Simulation summary

An N atom (bonded to 2 C and Hf, and to Hf of the surface; N-C 1.47 to 1.48 Å, N-Hf 2.52 Å, N-surface Hf 2.18 Å) of intact adsorbed HfCp(NMe2)3 on bare, unpassivated (001) surface of the monoclinic polymorph of HfO2 (surface concentration Γ = 0.95 nm⁻²) was studied in HSE06 ΔSCF on r²SCAN+rVV10 geometries (remark: its lab check passed, but had no case like this; the surface is metastable, as it has a lower form; partly dissociated, with a bond stretched by over 18%; a bond of the surface opens), where its core-level N 1s binding energy (from the vacuum level of the adsorbate-free surface, calibrated to one measured line) equals 403.68 eV. A surface N atom (bonded to 2 Si, and to W of the adsorbate; 0.3 Å below the adsorbate-free surface's top heavy atom; one of 2 alike) beside the adsorbed product of the step WF5* → WF4* + F* (earlier: WF6 dissociates at its bond to F) on bare β-Si3N4(0001) (coverage 0.67 per nm²) was studied in r²SCAN ΔSCF on r²SCAN+rVV10 geometries (remark: its lab check passed, but had no case like this; the surface is metastable, as it has a lower form; the product may have lower forms; less sure, as electrons probably drifted into a level that the hole pulls down), where its core-level N 1s binding energy (from the vacuum level of the adsorbate-free surface, calibrated to one measured line) equals 403.24 eV, its core-level N 1s binding-energy shift (relative to the substrate's own line) equals 0.60 eV and its final-state (screening) part of the N 1s shift (relative to the substrate's own line) equals -0.47 eV.